Computed values

## In$_{2}$ScAlO$_{6}$ [C2/m, monoclinic]
HSE06 hybrid DFT results
formation energy: -2.41 eV/atom

## LaRhH$_{6}$ [R$\bar{3}$m, rhombohedral]
DFT (PBEsol) results
lowest optical phonon at the zone centre (negative if imaginary): 84.28 cm⁻¹

## MoCo$_{5}$Pt$_{6}$ [Immm, orthorhombic], at 6 GPa
DFT (PBEsol) results
volume: 12.9 Å³/atom

## Ti3SnN [Cmcm]
HSE06 hybrid DFT results
density of states within about 0.2 eV of the Fermi level: 0.415 states/eV per atom

## BaCo$_{2}$Si [P6$_{3}$/mmc, hexagonal]
MACE-MPA-0 (machine-learned potential) results
remark: without LO-TO splitting
highest zone-center phonon frequency: 367 cm-1

## MgAgAs-type ErPdSb
MS-B86bl results
formation energy: -1.20 eV/atom

## Mn2Co21B6 [Fm-3m], at 3 GPa
PBEsol+DMFT results
largest lasting moment of a d shell in the paramagnet: 3.324 μB
largest instantaneous moment of a d shell: 3.556 μB

## AlB$_{4}$N$_{5}$ [I$\bar{4}$, tetragonal], +3% uniaxial strain along [001]
HSE06 hybrid DFT results
lattice constant a: 5.881 Å
lattice constant c: 3.892 Å
density: 3.460 g/cm³
mean distance to the nearest neighbour: 1.596 Å
shortest distance from N to its first shell of neighbours: 1.563 Å
longest distance from N to its first shell of neighbours: 1.625 Å

## Zr2Sn2S5Se3 [P3m1]
HSE06+D3 results
lattice constant a: 3.704 Å
lattice constant c: 24.63 Å
density: 4.636 g/cm³
mean distance to the nearest neighbour: 2.592 Å
shortest distance from Se to its first shell of neighbours: 2.665 Å
longest distance from Se to its first shell of neighbours: 2.683 Å

## MgY$_{2}$ [I4/mmm, tetragonal]
r²SCAN+SOC results
volume: 29.7 Å³/atom

## PbZrO$_{3}$ (lead zirconate) [P2$_{1}$/m, monoclinic], +2.4% uniaxial strain along [010], other dimensions held
DFT (PBEsol) results
calculated smallest direct gap: 2.958 eV

## In$_{4}$Ga$_{2}$Se$_{5}$S [P3m1, trigonal], +2.4% uniaxial strain along [1-100]
B3PW91 results
calculated band gap: 1.32 eV